When Cr₂TaNbF₁₂ [I4/mmm, No. 139] is calculated with vdW-DF2 (remark: doubtful: it includes the strain energy of another functional's geometry), the formation energy referenced to the P4/mmm phases of CrTaF₆ and CrNbF₆ is -12.18 meV/atom.